Calculated properties

LaInOSe<sub>2</sub> (P4/nmm, No. 129) was studied in GGA-PBEsol, where its softest optical mode frequency at q = 0 (negative if unstable) equals -27.42 1/cm. PdAl<sub>2</sub> (Fm-3m, No. 225) (+2.4% biaxial strain in the (001) plane) was studied in r²SCAN, where its density equals 5.075 g cm⁻³, its average nearest-neighbor distance ⟨d<sub>NN</sub>⟩ equals 2.575 angstrom, its d<sub>min</sub>(Pd–first shell) equals 2.575 angstrom, its distance from palladium to the furthest atom in its first coordination sphere equals 2.575 angstrom and its relative change in the (001) interplanar spacing equals -2.645 %. Within PBEsol+D3(BJ), Mg<sub>2</sub>CdZnO<sub>4</sub> (P3m1, No. 156) is found to have a theoretical energy gap of 0.90 eV. Li2InGaS4 (I-4) was studied in r²SCAN, where its cell volume per atom equals 21.4 A^3/atom. HfFeNiSi2 (I-4m2) (-1.6% uniaxial strain along [001]) was studied in r²SCAN, where its lattice parameter along the a axis equals 3.729 angstrom, its length of lattice vector c equals 9.474 angstrom, its density equals 8.804 g cm⁻³, its average nearest-neighbor distance ⟨d<sub>NN</sub>⟩ equals 2.358 angstrom, its d<sub>min</sub>(Si–first shell) equals 2.228 angstrom and its distance from silicon to the furthest atom in its first coordination sphere equals 2.296 angstrom. TeO<sub>2</sub>F<sub>2</sub> (P4/mmm, No. 123) was studied in r²SCAN+rVV10 (remark: doubtful), where its theoretical energy gap equals 1.07 eV. Within MN15, double perovskite Ba<sub>2</sub>ScNbO<sub>6</sub> is found to have a theoretical energy gap of 6.05 eV. Within r²SCAN, Zr<sub>5</sub>MoSi<sub>4</sub> (P4/m, No. 83) is found to have a formation enthalpy of -0.88 eV/atom. MgZnPbSnS4 (P2/m) (-1.2% uniaxial strain along [010]) was studied in SCAN0, where its theoretical E<sub>g</sub>^dir equals 1.635 eV. YMoO3 (Pnma) (+2.4% uniaxial strain along [001]) was studied in MS-PBEl (remark: not the ground state), where its net spin moment equals 0.60 μB/atom. W<sub>2</sub>TaAl (P4<sub>2</sub>/mmc, No. 131) was studied in EAM (force field), where its C44 equals 77.30 GPa, its ν (Hill average) equals 0.321, its polycrystalline longitudinal sound velocity equals 5.139 km/s, its isotropic aggregate V<sub>S</sub> equals 2.638 km/s and its Debye temperature from elastic constants equals 340.2 K. Within rVV10, Ge<sub>2</sub>SO<sub>3</sub> (Cm, No. 8) is found to have a cell volume per atom of 14.0 A^3/atom. TiZrHfS₆ (Cm) was studied in DD-RSH-CAM, where its theoretical E<sub>g</sub>^dir equals 1.561 eV. Within r²SCAN, Zr<sub>3</sub>Ti<sub>6</sub>CN<sub>2</sub> (C2/m, No. 12) (+2.4% biaxial strain in the (001) plane) is found to have a distance from carbon to the furthest atom in its first coordination sphere of 2.349 angstrom and a relative change in the (001) interplanar spacing of -1.400 %. Al<sub>2</sub>AsSb (R3m, No. 160) was studied in CAM-B3LYP, where its theoretical energy gap equals 3.80 eV. LaRh<sub>2</sub>Si<sub>2</sub>N (I4/mmm, No. 139) (+1.5% biaxial strain in the (100) plane) was studied in HSE06 (remark: without LO-TO splitting), where its top zone-centre optical mode equals 931 1/cm. Mo<sub>3</sub>Pt (P2/m, No. 10) was studied in HSE06, where its formation enthalpy equals 0.01 eV/atom. SrCo<sub>2</sub>In<sub>2</sub> (I4/mmm, No. 139) was studied in PET-OMat-S (machine-learned potential), where its softest optical mode frequency at q = 0 (negative if unstable) equals 98.26 1/cm. GeSiC2 (P-6m2) (+1% uniaxial strain along [11-20], other dimensions held) was studied in GFN1-xTB (tight binding), where its total energy per atom referenced to zero strain equals 2.132 meV per atom and its uniaxial stress σ (positive in tension) equals 3.721 GPa. Within r²SCAN, SrHfN<sub>2</sub> (R-3m, No. 166) (on the lattice of CaHfN2) (remark: without LO-TO splitting) is found to have a top zone-centre optical mode of 683 1/cm. Within vdW-DF2, Zn<sub>4</sub>S<sub>3</sub>Te (P-4m2, No. 115) is found to have a formation enthalpy of -0.81 eV/atom. PdAg<sub>8</sub> (I4/mmm, No. 139) was studied in r²SCAN-L, where its formation enthalpy equals -0.03 eV/atom. SnGeC<sub>4</sub> (P3m1, No. 156) was studied in GGA-PBEsol (remark: without LO-TO splitting), where its top zone-centre optical mode equals 1201 1/cm. AgCuAl<sub>4</sub> (P4/mcc, No. 124) (on the lattice of IrCuAl4) was studied in LDA, where its density of states within about 0.4 eV of the Fermi energy equals 0.352 states/eV per atom.